Simulation summary

Q: What does DFT-r2SCAN give for NaNb3O8 [Cm]?
A: The theoretical electronic band gap is 2.37 eV.

Q: What does DFT-r2SCAN give for ilmenite-type ZnSiO3 [R-3]?
A: The shear modulus is 77 GPa and the Young's modulus (Y) is 206 GPa.

Q: What does DFT-PBE give for Hf2RuPtAs2 [P-4m2]?
A: The average volume per atom is 19.3 Å3/atom.

Q: What does DD-r2SCANH with spin-orbit coupling give for AuScS2 [R-3m]?
A: The theoretical electronic band gap is 2.09 eV.

Task: estimate the DFT-r2SCAN result for MoMn2P12 [C2/c].
Answer: crystallographic density Dx 4.42 g/cm^3, E_compound − E_competing phases 11 meV atom⁻¹ and cohesive energy 3.87 eV atom⁻¹

Q: What does DFT-r2SCAN give for half-Heusler LiCdP [F-43m]?
A: The average volume per atom is 18.8 Å3/atom.

Task: estimate the r2SCAN, for the best-conducting or the mean polarisation result for ZrPdGa [P-62m].
Answer: first plasmon energy Ep (best-conducting or mean polarisation) 14.96 eV

Task: estimate the DFT-r2SCAN result for Ti2Ge2SbTe [P4mm].
Answer: ρ(300 K) 34.6 μΩ·cm

Q: What does r2SCAN+rVV10 give for SrPbS2 [R-3m]?
A: The pressure dependence of the mean index of refraction d⟨n⟩/dP is 9.19 10⁻³ per GPa, the highest photoelastic stress coefficient is 33.33 per TPa, the maximum acousto-optical figure of merit n⁶p²/(ρv³) for longitudinal sound waves is 19.6 10⁻¹⁵ s³/kg and the max. Brillouin FOM (n⁷p²/ρv) is 908 10⁻⁹ m² s/kg.

Task: estimate the DFT-r2SCAN result for Ca3Pt [Cmcm] (wavelength: 633, thickness: 10).
Answer: average 700–1350 nm optical absorption per particle volume for a small spherical nanoparticle in water 6.7 μm² per μm³ and avg. imaginary dielectric constant from band-to-band transitions (800–2500 nm) 33.6

Q: What does r2SCAN+rVV10 give for KSeCN [P-1]?
A: The static k value is 4.7.

Q: What does DFT-PBEsol give for MgCuIn [P63/mmc]?
A: The magnetic moment is 0.00 μ_B/atom.